First-principles data

Q: What does optB88-vdW//rev-vdW-DF2 give for the reaction Nb(N(CH3)2)5(g) + 19/2 SiH2Cl2(g) → NbSi2(s) + 4 SiHCl3(g) + 7/2 SiCl2(g) + 5 HCN(g) + 10 H2(g) + 5 CH4(g) (remark: this method missed its lab check, putting depositions too far uphill)?
A: The electronic contribution to the reaction energy is 10.12 eV, the free energy change of the reaction at 200 °C, 1 bar of each gas is -2.59 eV, the free energy change of the reaction at 300 °C, 1 bar of each gas is -4.87 eV and the free energy change of the reaction at 400 °C, 1 bar of each gas is -7.16 eV.

Task: estimate the rev-vdW-DF2 result for the reaction 3/2 [Al(N(CH3)2)3]2(g) + Ni(CH2CHCH2)2(g) + 5/2 H2(g) → NiAl(s) + 2 Al(CH2CHCH2)(N(CH3)2)2(g) + 5 HN(CH3)2(g) (remark: this method missed its lab check, putting depositions too far uphill).
Answer: electronic contribution to the reaction energy 2.09 eV, free energy change of the reaction at 200 °C, 1 bar of each gas -0.10 eV, free energy change of the reaction at 300 °C, 1 bar of each gas -0.62 eV and free energy change of the reaction at 400 °C, 1 bar of each gas -1.14 eV

Task: estimate the optB88-vdW//rev-vdW-DF2 result for the reaction MoH2Cp2(g) + 2 SiHCl3(g) + 2 H2(g) → MoSi2(s) + 2 CpH(g) + 6 HCl(g) (remark: this method missed its lab check, putting depositions too far uphill).
Answer: electronic contribution to the reaction energy 3.78 eV, free energy change of the reaction at 200 °C, 1 bar of each gas 1.70 eV, free energy change of the reaction at 300 °C, 1 bar of each gas 1.26 eV and free energy change of the reaction at 400 °C, 1 bar of each gas 0.83 eV

Task: estimate the r²SCAN+rVV10//rev-vdW-DF2 result for the reaction Ru(CH3)Cp(CO)2(g) → Ru(s) + 5 C(s) + CO2(g) + 2 CH4(g) (remark: this method missed its lab check, putting depositions too far uphill).
Answer: electronic contribution to the reaction energy -3.68 eV, free energy change of the reaction at 200 °C, 1 bar of each gas -4.64 eV, free energy change of the reaction at 300 °C, 1 bar of each gas -4.83 eV and free energy change of the reaction at 400 °C, 1 bar of each gas -5.00 eV